Calculated properties

A zirconium-on-aluminum substitution neighboring a sulfur-on-nitrogen substitution in w-AlN (charge -1, spin 1/2, about C1 symmetry, nucleus: Al with 3 N at 1.85 to 1.87 Å and 1 S at 2.18 Å, 3.77 Å from the atom with the most spin) was studied in r2SCAN on HSE06 geometries (remark: the ground state is unsure), where its aluminum-27 nuclear quadrupole coupling eQV_zz/h equals 7.40 MHz and its site spin magnetisation (Voronoi-cell integration) equals 0.013 electrons.
Interstitial hydrogen neighboring a missing oxygen atom in theta-Al2O3 (charge 0, spin 1/2, on the O site with 3 Al at a mean 1.79 Å, about Cs symmetry, nucleus: Al with 6 O at 1.85 to 2.00 Å, 3.25 Å from the atom with the most spin, mean of 2 alike) was studied in PBEsol on HSE06 geometries (remark: this charge is never the stable one), where its aluminum-27 nuclear quadrupole coupling eQV_zz/h equals 2.81 MHz and its site spin magnetisation (Voronoi-cell integration) equals 0.005 electrons.